First-principles data

Hf4MoN3 in P63/mmc, No. 194; MACE-MPA-0 (machine-learned potential); lowest optical-branch frequency at the BZ center (negative for an imaginary mode) 26.54 1/cm
Zn4HgSeTe4 in I4mm, No. 107; PET-OMAD-S (machine-learned potential); lowest optical-branch frequency at the BZ center (negative for an imaginary mode) -48.95 1/cm
RhPd3 in Pmmn, No. 59; PBEsol (remark: doubtful); mean nearest-neighbour distance 2.712 Å; c lattice constant 4.725 Å
CuWS4 in P2/c, No. 13, at 2 GPa; r²SCAN+SOC; average volume per atom 17.9 Å³/atom